Calculated properties

Formula  Symmetry  Case  Functional  Remark  Result
OH-terminated amorphous HfO2 (6.7 OH nm⁻²)  -  reaction O-H* + BuCHCH2 → O-(BuCHCH2·H)* (BuCHCH2 = 1-hexene), slab cell with a surface area of 1.19 nm²  optB88-vdW//r2SCAN+rVV10  r2SCAN+rVV10 missed its lab check on barriers; one patch of a glass that a learned potential made  activation energy from the adsorbed state 1.72 eV; saddle-point energy relative to the isolated reactants 0.75 eV
intermetallic LiPtIn2  #225  r2SCAN-relaxed structure  LAK  -  areal ballistic conductance for transport normal to the (001) plane 0.630 ×10¹⁵ S/m²; areal ballistic conductance for transport normal to the (110) plane 0.611 ×10¹⁵ S/m²; areal ballistic conductance for transport normal to the (111) plane 0.643 ×10¹⁵ S/m²